Computed values

Calculations on ordered Cu3In0.5Ga0.5 (space group P-6m2, hexagonal) with r2SCAN+SOC yield a formation energy per atom of -0.04 eV/atom. Calculations on Ti3Zn2Cd (space group Cmmm, orthorhombic) with r2SCAN meta-GGA yield a magnetic moment of 0.48 μB per atom. With DFT (PBEsol), we obtain for Mg2Cd2Se2TeS (space group P1, triclinic) (remark: without LO-TO splitting) a highest phonon wavenumber at q = 0 (without LO–TO splitting) of 321 cm-1. With r2SCAN meta-GGA, we obtain for Ca2ZnAuN (space group P4/mmm, tetragonal) a crystal density of 6.268 g cm⁻³, an average nearest-neighbor distance of 2.392 Å, an a of 4.921 Å, a c lattice constant of 3.900 Å and a ⟨dNN⟩ (Zn site, 2-fold coordination) of 1.950 Å. Calculations on CSi3 (space group Cm, monoclinic) with DFT (PBEsol) (remark: without LO-TO splitting) yield a highest phonon wavenumber at q = 0 (without LO–TO splitting) of 742 cm-1. Calculations on In2GaAl3P6 (space group P31m, trigonal) with SevenNet-l3i5 (machine-learned potential) (remark: without LO-TO splitting) yield a highest phonon wavenumber at q = 0 (without LO–TO splitting) of 387 cm-1. Calculations on Hf3TaN4 (space group Pmm2) with TASK yield an average DOS within approximately ±0.2 eV of the Fermi level of 0.292 states/eV per atom. Calculations on TiIrAl (space group P-62m, hexagonal) with MACE-MPA-0 (machine-learned potential) yield a B0 of 165 GPa.